Simulation summary

Pt3Rh2Co (P21/m, monoclinic)
functional: r2SCAN meta-GGA
V_zz at the Co nucleus: 4.09 ×10²¹ V/m²
asymmetry parameter of the electric field gradient at Co: 0.80
magnitude of e²qQ/h at the Co site: 41.5 MHz
position of the highest-frequency peak in the cobalt NQR spectrum: 8.29 MHz

Ga4Rh4Ba3 (I-43m, cubic)
functional: r2SCAN meta-GGA
V_zz at the Ba nucleus: -15.3 ×10²¹ V/m²
asymmetry parameter of the electric field gradient at Ba: 0.00
magnitude of e²qQ/h at the Ba site: 87.1 MHz
position of the highest-frequency peak in the barium NQR spectrum: 43.6 MHz
V_zz at the Rh nucleus: -5.57 ×10²¹ V/m²
asymmetry parameter of the electric field gradient at Rh: 0.00

Cu4Ce3Ge4 (Immm, orthorhombic)
functional: r2SCAN meta-GGA
V_zz at the Cu nucleus: -1.65 ×10²¹ V/m²
asymmetry parameter of the electric field gradient at Cu: 0.73
magnitude of e²qQ/h at the Cu site: 8.76 MHz
position of the highest-frequency peak in the copper NQR spectrum: 4.76 MHz

InY2As (R-3m, rhombohedral)
functional: r2SCAN+rVV10
V_zz at the Y nucleus: 0.87 ×10²¹ V/m²
asymmetry parameter of the electric field gradient at Y: 0.00
V_zz at the In nucleus: -26.7 ×10²¹ V/m²
asymmetry parameter of the electric field gradient at In: 0.00
magnitude of e²qQ/h at the In site: 498 MHz
position of the highest-frequency peak in the indium NQR spectrum: 83.0 MHz

FeGeB2O6 (P-1, triclinic)
functional: r2SCAN+U
V_zz at the B nucleus: 2.83 ×10²¹ V/m²
asymmetry parameter of the electric field gradient at B: 0.01
magnitude of e²qQ/h at the B site: 2.78 MHz
position of the highest-frequency peak in the boron NQR spectrum: 1.39 MHz

AlRh6Ti (P4/mmm, tetragonal)
functional: r2SCAN meta-GGA
V_zz at the Ti nucleus: -1.08 ×10²¹ V/m²
asymmetry parameter of the electric field gradient at Ti: 0.00
magnitude of e²qQ/h at the Ti site: 6.46 MHz
position of the highest-frequency peak in the titanium NQR spectrum: 1.38 MHz
V_zz at the Al nucleus: 0.17 ×10²¹ V/m²
asymmetry parameter of the electric field gradient at Al: 0.00

InGaS2 (I4/mcm)
functional: r2SCAN meta-GGA
V_zz at the In nucleus: -6.36 ×10²¹ V/m²
asymmetry parameter of the electric field gradient at In: 0.00
magnitude of e²qQ/h at the In site: 119 MHz
position of the highest-frequency peak in the indium NQR spectrum: 19.8 MHz
V_zz at the Ga nucleus: -2.51 ×10²¹ V/m²
asymmetry parameter of the electric field gradient at Ga: 0.00

Rh2TiP12 (C2/c, monoclinic)
functional: r2SCAN meta-GGA
V_zz at the Ti nucleus: -1.79 ×10²¹ V/m²
asymmetry parameter of the electric field gradient at Ti: 0.49
magnitude of e²qQ/h at the Ti site: 10.7 MHz
position of the highest-frequency peak in the titanium NQR spectrum: 2.23 MHz
V_zz at the Rh nucleus: 4.16 ×10²¹ V/m²
asymmetry parameter of the electric field gradient at Rh: 0.94

ErPO4 (I41/amd)
functional: r2SCAN meta-GGA
V_zz at the P nucleus: -0.89 ×10²¹ V/m²
asymmetry parameter of the electric field gradient at P: 0.00
V_zz at the O nucleus: 9.02 ×10²¹ V/m²
asymmetry parameter of the electric field gradient at O: 0.15
magnitude of e²qQ/h at the O site: 5.58 MHz
position of the highest-frequency peak in the oxygen NQR spectrum: 1.67 MHz

CuPdNi (I4mm, tetragonal)
functional: r2SCAN meta-GGA
V_zz at the Ni nucleus: -1.11 ×10²¹ V/m²
asymmetry parameter of the electric field gradient at Ni: 0.31
magnitude of e²qQ/h at the Ni site: 4.35 MHz
position of the highest-frequency peak in the nickel NQR spectrum: 2.21 MHz
V_zz at the Pd nucleus: 1.90 ×10²¹ V/m²
asymmetry parameter of the electric field gradient at Pd: 0.11

K2Fe(CO3)2 (C2/m)
functional: r2SCAN+U
V_zz at the C nucleus: 2.90 ×10²¹ V/m²
asymmetry parameter of the electric field gradient at C: 0.06

Sc6PdSe3S2 (C2/m, monoclinic)
functional: r2SCAN meta-GGA
V_zz at the S nucleus: -0.24 ×10²¹ V/m²
asymmetry parameter of the electric field gradient at S: 0.22
magnitude of e²qQ/h at the S site: 0.397 MHz
position of the highest-frequency peak in the sulfur NQR spectrum: 0.200 MHz

Ti3ZrC2S2 (P3m1, trigonal)
functional: r2SCAN meta-GGA
V_zz at the Zr nucleus: 0.38 ×10²¹ V/m²
asymmetry parameter of the electric field gradient at Zr: 0.00
magnitude of e²qQ/h at the Zr site: 1.64 MHz
position of the highest-frequency peak in the zirconium NQR spectrum: 0.491 MHz

Ba2RhPtIn6 (Immm)
functional: r2SCAN meta-GGA
V_zz at the Ba nucleus: 5.16 ×10²¹ V/m²
asymmetry parameter of the electric field gradient at Ba: 0.19
magnitude of e²qQ/h at the Ba site: 29.4 MHz
position of the highest-frequency peak in the barium NQR spectrum: 14.8 MHz
V_zz at the Rh nucleus: -0.66 ×10²¹ V/m²
asymmetry parameter of the electric field gradient at Rh: 0.61

U2CaSrO8 (R-3m, rhombohedral)
functional: r2SCAN meta-GGA
V_zz at the Sr nucleus: -2.17 ×10²¹ V/m²
asymmetry parameter of the electric field gradient at Sr: 0.00
magnitude of e²qQ/h at the Sr site: 16.0 MHz
position of the highest-frequency peak in the strontium NQR spectrum: 2.66 MHz
V_zz at the Ca nucleus: -1.41 ×10²¹ V/m²
asymmetry parameter of the electric field gradient at Ca: 0.00

HfGeVO6 (P42nm)
functional: r2SCAN+U
V_zz at the Hf nucleus: 17.5 ×10²¹ V/m²
asymmetry parameter of the electric field gradient at Hf: 0.25
magnitude of e²qQ/h at the Hf site: 1424 MHz
position of the highest-frequency peak in the hafnium NQR spectrum: 303 MHz
V_zz at the Ge nucleus: 2.21 ×10²¹ V/m²
asymmetry parameter of the electric field gradient at Ge: 0.60

Pd3RhY2Ge4 (P-4m2, tetragonal)
functional: r2SCAN meta-GGA
V_zz at the Y nucleus: 2.73 ×10²¹ V/m²
asymmetry parameter of the electric field gradient at Y: 0.14
V_zz at the Rh nucleus: -2.65 ×10²¹ V/m²
asymmetry parameter of the electric field gradient at Rh: 0.00

AgMg12Sc3 (P4/mmm, tetragonal)
functional: r2SCAN meta-GGA
V_zz at the Ag nucleus: 0.16 ×10²¹ V/m²
asymmetry parameter of the electric field gradient at Ag: 0.00

CaLaSi2 (Pmc21)
functional: r2SCAN meta-GGA
V_zz at the Ca nucleus: 0.69 ×10²¹ V/m²
asymmetry parameter of the electric field gradient at Ca: 0.25
magnitude of e²qQ/h at the Ca site: 0.684 MHz
position of the highest-frequency peak in the calcium NQR spectrum: 0.146 MHz
V_zz at the La nucleus: 7.27 ×10²¹ V/m²
asymmetry parameter of the electric field gradient at La: 0.27

AlCu3 (P4/mmm, tetragonal)
functional: r2SCAN meta-GGA
V_zz at the Al nucleus: -0.69 ×10²¹ V/m²
asymmetry parameter of the electric field gradient at Al: 0.00
magnitude of e²qQ/h at the Al site: 2.46 MHz
position of the highest-frequency peak in the aluminum NQR spectrum: 0.738 MHz

Rb4H4Te2O10·10H2O (P-1)
functional: r2SCAN meta-GGA
V_zz at the Te nucleus: 13.1 ×10²¹ V/m²
asymmetry parameter of the electric field gradient at Te: 0.47

ReErB4 (Pbam, orthorhombic)
functional: r2SCAN meta-GGA
V_zz at the Re nucleus: 9.19 ×10²¹ V/m²
asymmetry parameter of the electric field gradient at Re: 0.42
magnitude of e²qQ/h at the Re site: 431 MHz
position of the highest-frequency peak in the rhenium NQR spectrum: 125 MHz

CuSr2H6 (I4/mmm, tetragonal)
functional: r2SCAN meta-GGA
V_zz at the Sr nucleus: -0.13 ×10²¹ V/m²
asymmetry parameter of the electric field gradient at Sr: 0.00
magnitude of e²qQ/h at the Sr site: 0.927 MHz
position of the highest-frequency peak in the strontium NQR spectrum: 0.154 MHz
V_zz at the Cu nucleus: -4.04 ×10²¹ V/m²
asymmetry parameter of the electric field gradient at Cu: 0.00

Al2Pd2NiMnTi2 (P-4m2, tetragonal)
functional: r2SCAN meta-GGA
V_zz at the Al nucleus: -0.51 ×10²¹ V/m²
asymmetry parameter of the electric field gradient at Al: 0.64
magnitude of e²qQ/h at the Al site: 1.82 MHz
position of the highest-frequency peak in the aluminum NQR spectrum: 0.512 MHz

IrPTe (Pbca, orthorhombic)
functional: r2SCAN meta-GGA
V_zz at the P nucleus: 8.71 ×10²¹ V/m²
asymmetry parameter of the electric field gradient at P: 0.18
V_zz at the Te nucleus: 19.4 ×10²¹ V/m²
asymmetry parameter of the electric field gradient at Te: 0.42

InSiTe3 (C2/m, monoclinic)
functional: r2SCAN+rVV10
V_zz at the In nucleus: -1.18 ×10²¹ V/m²
asymmetry parameter of the electric field gradient at In: 0.19
magnitude of e²qQ/h at the In site: 22.1 MHz
position of the highest-frequency peak in the indium NQR spectrum: 3.67 MHz
V_zz at the Si nucleus: -2.64 ×10²¹ V/m²
asymmetry parameter of the electric field gradient at Si: 0.00

NpLi2F8 (I4/mmm, tetragonal)
functional: r2SCAN+U
V_zz at the Li nucleus: 0.014 ×10²¹ V/m²
asymmetry parameter of the electric field gradient at Li: 0.00
magnitude of e²qQ/h at the Li site: 0.013 MHz
position of the highest-frequency peak in the lithium NQR spectrum: 0.007 MHz
V_zz at the F nucleus: 9.35 ×10²¹ V/m²
asymmetry parameter of the electric field gradient at F: 0.07

Mg6YLa2 (P6/mmm, hexagonal)
functional: r2SCAN meta-GGA
V_zz at the Mg nucleus: 0.93 ×10²¹ V/m²
asymmetry parameter of the electric field gradient at Mg: 0.03
magnitude of e²qQ/h at the Mg site: 4.48 MHz
position of the highest-frequency peak in the magnesium NQR spectrum: 1.34 MHz

TiSiTe (P4/nmm)
functional: r2SCAN+rVV10
V_zz at the Ti nucleus: 0.15 ×10²¹ V/m²
asymmetry parameter of the electric field gradient at Ti: 0.00
magnitude of e²qQ/h at the Ti site: 0.894 MHz
position of the highest-frequency peak in the titanium NQR spectrum: 0.192 MHz
V_zz at the Si nucleus: -4.70 ×10²¹ V/m²
asymmetry parameter of the electric field gradient at Si: 0.00

VPuCsI6 (P312, trigonal)
functional: r2SCAN+U
V_zz at the Cs nucleus: -4.26 ×10²¹ V/m²
asymmetry parameter of the electric field gradient at Cs: 0.07
magnitude of e²qQ/h at the Cs site: 0.354 MHz
position of the highest-frequency peak in the cesium NQR spectrum: 0.076 MHz
V_zz at the V nucleus: -0.195 ×10²¹ V/m²
asymmetry parameter of the electric field gradient at V: 0.77

Ti4NbIn3 (I4/mmm)
functional: r2SCAN meta-GGA
V_zz at the Ti nucleus: -2.77 ×10²¹ V/m²
asymmetry parameter of the electric field gradient at Ti: 0.25
magnitude of e²qQ/h at the Ti site: 16.5 MHz
position of the highest-frequency peak in the titanium NQR spectrum: 3.52 MHz
V_zz at the Nb nucleus: 1.83 ×10²¹ V/m²
asymmetry parameter of the electric field gradient at Nb: 0.00

In9Ni4Mg11 (Cmmm, orthorhombic)
functional: r2SCAN meta-GGA
V_zz at the Ni nucleus: 0.75 ×10²¹ V/m²
asymmetry parameter of the electric field gradient at Ni: 0.27
magnitude of e²qQ/h at the Ni site: 2.93 MHz
position of the highest-frequency peak in the nickel NQR spectrum: 1.48 MHz